First-principles data

We ran PBEsol on BiNaZn (P4/nmm) and found that its isochoric thermal pressure coefficient γV at 300 K calculated with PBEsol is 2.36 MPa/K and its PBEsol adiabatic pressure derivative of temperature (∂T/∂p)_S at 300 K is 16.2 K/GPa.
When AlO4PmSr (I4mm) is calculated with PBEsol, the isochoric thermal pressure coefficient γV at 300 K calculated with PBEsol is 5.61 MPa/K.